Calculated properties

When B on Ga's site next to interstitial Be in wurtzite GaN (P63mc) (charge 0, C1 but nearly Cs symmetry, local vibrational mode: the 8th highest of 13, mostly of atoms other than the defect's B and Be, in a phonon gap) is calculated with r²SCAN, the modal KE fraction (N neighbour, 1.65 Å from defect Be) is 0.18, the modal KE fraction (nearby N, higher value of 2) is 0.16, the mode kinetic energy fraction on the smaller contributor of 2 nearby N atoms is 0.14, the mode kinetic energy fraction on N at 1.52 Å from the defect B atom (higher value of 2 such neighbors) is 0.12, the fraction of the mode's kinetic energy on an N atom 1.52 Å from the defect's B (smaller fraction of 2 such atoms) is 0.11 and the modal KE fraction (N neighbour, 1.43 Å from defect B) is 0.08.